Simulation summary

r2SCAN+rVV10 run on AuGaPo2 [I-42d, No. 122] finished: magnetization M = 0.00 μ_B/atom
r2SCAN run on half-Heusler NbCoSb [F-43m] finished: photon-energy span of the hyperbolic band = 0.00 eV, C* value in CIELAB colour space = 7, lightness index L* = 80, a* value = -7, CIELAB b* = 1, lowest of the three principal plasma energies = 3.02 eV
r2SCAN, initial state alone run on monoclinic Ga2Se3, element: Se finished: mean initial-state Se 3d5/2 core-level binding energy = 53.14 eV, maximum Se 3d5/2 BE difference between sites (initial-state estimate) = 0.83 eV
PBEsol, at 300 K with vibrations run on ThAlGeSi [Cmcm, No. 63] finished: finite-temperature volume V at 300 K (DFT-PBEsol, vibrations included) = 19.91 A^3/atom